intermetallic CaAgZn2Al2 (space group P-3m1, no. 164) | r2SCAN | elastic constant (C11): 142 GPa | elastic constant (C12): 55.8 GPa | elastic constant (C13): 28.4 GPa | elastic constant (C33): 86.0 GPa | elastic constant (C44): 29.1 GPa | elastic constant (C14): -10.8 GPa
C30H26Cu3N4O10 (space group P-1, no. 2) | r2SCAN+rVV10 | elastic constant (C44): 4.0 GPa | elastic constant (C55): 8.7 GPa | elastic constant (C66): 3.5 GPa | elastic constant (C14): -2.5 GPa | elastic constant (C15): 4.6 GPa | elastic constant (C16): -3.6 GPa
NiRhP (space group P-62m) | r2SCAN | elastic constant (C11): 291 GPa | elastic constant (C12): 225 GPa | elastic constant (C13): 186 GPa | elastic constant (C33): 283 GPa | elastic constant (C44): 92.8 GPa
strontium germanide (SrGe) (space group Cmcm, no. 63) | r2SCAN | elastic constant (C11): 89.6 GPa | elastic constant (C12): 24.9 GPa | elastic constant (C13): 21.2 GPa | elastic constant (C22): 70.7 GPa | elastic constant (C23): 13.6 GPa | elastic constant (C33): 103 GPa
Ni3(SeO3)3·H2O (space group P-1) | r2SCAN+U | elastic constant (C11): 121 GPa | elastic constant (C12): 28.3 GPa | elastic constant (C13): 29.2 GPa | elastic constant (C22): 70.4 GPa | elastic constant (C23): 30.3 GPa | elastic constant (C33): 80.6 GPa
Al2Sr3O5Cl2 (space group P2_12_12_1, no. 19) | r2SCAN | elastic constant (C11): 143 GPa | elastic constant (C12): 56.4 GPa | elastic constant (C13): 60.4 GPa | elastic constant (C22): 142 GPa | elastic constant (C23): 58.9 GPa | elastic constant (C33): 141 GPa
iridium indium boride (Ir2InB2) (space group I4/mmm, no. 139) | r2SCAN | elastic constant (C11): 326 GPa | elastic constant (C12): 110 GPa | elastic constant (C13): 151 GPa | elastic constant (C33): 310 GPa | elastic constant (C44): 58.6 GPa | elastic constant (C66): 67.8 GPa
bismuth magnesium gallium oxide (BiMg2GaO6) (space group R3, no. 146) | r2SCAN | elastic constant (C11): 293 GPa | elastic constant (C12): 118 GPa | elastic constant (C13): 96.2 GPa | elastic constant (C33): 270 GPa | elastic constant (C44): 83.0 GPa | elastic constant (C14): 7.8 GPa
SbN2F5 (space group Immm, no. 71) | r2SCAN+rVV10 | elastic constant (C44): 1.7 GPa | elastic constant (C55): 8.6 GPa | elastic constant (C66): 6.6 GPa
intermetallic Au4Al (space group I4/m, no. 87) | r2SCAN | elastic constant (C11): 151 GPa | elastic constant (C12): 108 GPa | elastic constant (C13): 133 GPa | elastic constant (C33): 167 GPa | elastic constant (C44): 35.0 GPa | elastic constant (C66): 16.5 GPa
intermetallic Y2Zn3Ga (space group Pmm2, no. 25) | r2SCAN | elastic constant (C44): 66.6 GPa | elastic constant (C55): 56.9 GPa | elastic constant (C66): 57.7 GPa
intermetallic LaAg4Al8 (space group I4/mmm, no. 139) | r2SCAN | elastic constant (C11): 165 GPa | elastic constant (C12): 60.7 GPa | elastic constant (C13): 59.7 GPa | elastic constant (C33): 155 GPa | elastic constant (C44): 45.1 GPa | elastic constant (C66): 53.0 GPa
potassium gold selenide (KAuSe) (space group Cmcm, no. 63) | r2SCAN+rVV10 | elastic constant (C11): 48.2 GPa | elastic constant (C12): 4.0 GPa | elastic constant (C13): 3.6 GPa | elastic constant (C22): 48.7 GPa | elastic constant (C23): 22.5 GPa | elastic constant (C33): 28.3 GPa
intermetallic ScFeIr (space group Imma, no. 74) | r2SCAN | elastic constant (C11): 247 GPa | elastic constant (C12): 88.9 GPa | elastic constant (C13): 151 GPa | elastic constant (C22): 332 GPa | elastic constant (C23): 117 GPa | elastic constant (C33): 254 GPa
MgTeO3 (space group Pnma, no. 62) | r2SCAN | elastic constant (C44): 90.5 GPa | elastic constant (C55): 54.0 GPa | elastic constant (C66): 67.9 GPa
intermetallic YScAgAu (space group F-43m, no. 216) | r2SCAN | elastic constant (C11): 127 GPa | elastic constant (C12): 74.0 GPa | elastic constant (C44): 24.5 GPa
cubic Laves phase Fe2Hf | r2SCAN | elastic constant (C11): 261 GPa | elastic constant (C12): 101 GPa | elastic constant (C44): 109 GPa
AsP (space group P2/m, no. 10) | r2SCAN+rVV10 | elastic constant (C46): 3.5 GPa
lanthanum scandium sulfide (LaSc3S6) (space group P2_1/m, no. 11) | r2SCAN | elastic constant (C44): 47.5 GPa | elastic constant (C55): 40.3 GPa | elastic constant (C66): 36.0 GPa | elastic constant (C15): 6.8 GPa | elastic constant (C25): -0.2 GPa | elastic constant (C35): -10.7 GPa
intermetallic ScTi3 (space group P6_3/mmc, no. 194) | r2SCAN | elastic constant (C11): 154 GPa | elastic constant (C12): 70.9 GPa | elastic constant (C13): 51.2 GPa | elastic constant (C33): 141 GPa | elastic constant (C44): 45.6 GPa
titanium iron arsenide (TiFeAs) (space group P-62m, no. 189) | r2SCAN | elastic constant (C11): 261 GPa | elastic constant (C12): 96.5 GPa | elastic constant (C13): 110 GPa | elastic constant (C33): 233 GPa | elastic constant (C44): 107 GPa
barium calcium lanthanum selenide (Ba2CaLaSe4) (space group P2/m, no. 10) | r2SCAN+rVV10 | elastic constant (C44): 43.1 GPa | elastic constant (C55): 42.0 GPa | elastic constant (C66): 29.8 GPa | elastic constant (C15): -15.8 GPa | elastic constant (C25): 16.1 GPa | elastic constant (C35): 0.0 GPa
TiSn2V2S6 (space group C2/m) | r2SCAN | elastic constant (C11): 107 GPa | elastic constant (C12): 19.1 GPa | elastic constant (C13): 23.7 GPa | elastic constant (C22): 115 GPa | elastic constant (C23): 39.3 GPa | elastic constant (C33): 119 GPa
intermetallic Au5Al4 (space group Immm, no. 71) | r2SCAN | elastic constant (C44): 40.2 GPa | elastic constant (C55): 15.6 GPa | elastic constant (C66): 48.1 GPa